First-principles data

- MgPb2SnSe2S2 (Cm), 1 + 1 superlattice: HSE06 mean bond length at the Se site for 6-fold coordination 2.980 Å, mean bond length at the S site for 6-fold coordination 2.900 Å
- Ca₂Sn₄Se₃S₃ (P2/c, #13), 2:2 superlattice: HSE06 mean bond length at the Se site for 6-fold coordination 2.990 Å, mean bond length at the S site for 6-fold coordination 2.927 Å
- Ba₂Ca₂SeSTe₂ (Pm, #6), 1:1 superlattice: r2SCAN mean bond length at the Se site for 6-fold coordination 3.162 Å, mean bond length at the S site for 6-fold coordination 3.124 Å
- Ba₂SrMgSe₄ (barium strontium magnesium selenide) (P2/m, #10): HSE06 mean bond length at the Se site for 6-fold coordination 3.140 Å